DFT results

crystal & symmetry & case & functional & remark & result \\
\hline
ZnSnSbAs & Cc, #9 & lithium incorporated on the zinc sublattice, in the growth environment that most promotes this defect & r2SCAN+rVV10 with HSE06 band edges & - & defect formation energy at the valence band maximum (q = 0) 0.90 eV; defect formation energy at the valence band maximum (q = -1) 0.91 eV \\
Cu$_2$CdGeTe$_4$ & I$\bar{4}$2m, #121 & fluorine incorporated on the tellurium sublattice, in the growth environment that most promotes this defect & r2SCAN+rVV10 with HSE06 band edges & - & defect formation energy at the valence band maximum (q = -1) 2.17 eV \\
CdZn$_4$O$_5$ & I$\bar{4}$m2, #119 & nitrogen incorporated on the oxygen sublattice, Wyckoff position 4f (0, 0.5, 0.06), growth conditions most favorable for the defect & r2SCAN with HSE06 band edges & - & defect formation energy at the valence band maximum (q = +1) 3.01 eV; defect formation energy at the valence band maximum (q = 0) 2.93 eV; defect formation energy at the valence band maximum (q = -1) 4.57 eV \\
CaB$_4$S$_7$ & Pmn2$_1$, #31 & missing calcium atom, in the growth environment that most promotes this defect & r2SCAN with HSE06 band edges & - & defect formation energy at the valence band maximum (q = +2) 0.36 eV; defect formation energy at the valence band maximum (q = +1) 1.72 eV; defect formation energy at the valence band maximum (q = 0) 2.25 eV; defect formation energy at the valence band maximum (q = -1) 2.89 eV; defect formation energy at the valence band maximum (q = -2) 4.02 eV \\
Al2(CN2)3 & R-3c & interstitial H, in the growth that favours it most & r2SCAN with HSE06 band edges & - & defect formation energy at the valence band maximum (q = +1) -0.79 eV; defect formation energy at the valence band maximum (q = 0) 2.30 eV; defect formation energy at the valence band maximum (q = -1) 4.43 eV \\
samarium(III) iodate & P2$_1$/c, #14 & magnesium incorporated on the samarium sublattice, assuming phase equilibrium with the bulk decomposition products & r2SCAN with HSE06 band edges & further charges may be stable & defect formation energy at the valence band maximum (q = +3) -0.51 eV; defect formation energy at the valence band maximum (q = +1) 1.35 eV; defect formation energy at the valence band maximum (q = 0) 2.28 eV; defect formation energy at the valence band maximum (q = -1) 3.61 eV \\
Ba$_2$Bi$_2$O$_7$ & Imma, #74 & oxygen interstitial, assuming phase equilibrium with the bulk decomposition products & r2SCAN with HSE06 band edges & - & defect formation energy at the valence band maximum (q = +2) -0.44 eV; defect formation energy at the valence band maximum (q = +1) -0.26 eV; defect formation energy at the valence band maximum (q = 0) 0.67 eV \\
Sr$_5$P$_8$ & C2/m, #12 & carbon incorporated on the phosphorus sublattice, most favourable growth environment for this defect, position 4i, (x, y, z) = (0.29, 0, 0.74) & r2SCAN+rVV10 with HSE06 band edges & - & defect formation energy at the valence band maximum (q = +2) 2.83 eV; defect formation energy at the valence band maximum (q = +1) 2.90 eV; defect formation energy at the valence band maximum (q = 0) 3.38 eV; defect formation energy at the valence band maximum (q = -1) 3.98 eV \\
BaGa$_2$Se$_4$ & Cccm, #66 & fluorine incorporated on the selenium sublattice, 8l site at (0.24, 0.91, 0), under the defect's most favorable growth conditions & r2SCAN+rVV10 with HSE06 band edges & - & defect formation energy at the valence band maximum (q = +1) -0.03 eV; defect formation energy at the valence band maximum (q = 0) 1.88 eV; defect formation energy at the valence band maximum (q = -1) 3.90 eV \\
beta-barium aluminum pentafluoride & - & hydrogen interstitial, in the growth environment that most promotes this defect & r2SCAN with HSE06 band edges & - & defect formation energy at the valence band maximum (q = +1) -3.59 eV; defect formation energy at the valence band maximum (q = 0) 3.70 eV; defect formation energy at the valence band maximum (q = -1) 9.44 eV \\
Sr2Sn & Pnma & interstitial Sn, in the growth that favours it most & r2SCAN with HSE06 band edges & - & defect formation energy at the valence band maximum (q = +2) 1.72 eV; defect formation energy at the valence band maximum (q = +1) 1.71 eV; defect formation energy at the valence band maximum (q = 0) 1.85 eV; defect formation energy at the valence band maximum (q = -1) 2.31 eV; defect formation energy at the valence band maximum (q = -2) 2.89 eV \\
W$_3$MoS$_8$ & P$\bar{6}$m2, #187 & missing sulfur atom, Wyck. 2h, x/a = 1/3, y/b = 2/3, z/c = 0.44, growth limit with the lowest defect E$_f$ & r2SCAN+rVV10 with HSE06 band edges & - & defect formation energy at the valence band maximum (q = 0) 1.69 eV; defect formation energy at the valence band maximum (q = -1) 2.51 eV; defect formation energy at the valence band maximum (q = -2) 4.10 eV \\